DFT results

| crystal | space group | system | theory | remark | A_iso(²⁹Si) [MHz] | axial spin-dipolar term b of the ²⁹Si A-tensor (A∥ = a_iso + 2b) [MHz] |
|---|---|---|---|---|---|---|
| diamond cubic Si | Fd-3m, #227 | substitutional arsenic impurity paired with a substitutional zinc impurity, charge 0, spin 1/2, about Cs symmetry, nucleus: Si with 3 Si at 2.33 to 2.36 Å and 1 Zn at 2.41 Å, with the most spin, mean of 2 alike | r2SCAN on HSE06 geometries | the isotropic part lacks core polarization | -63.1 | -19.1 |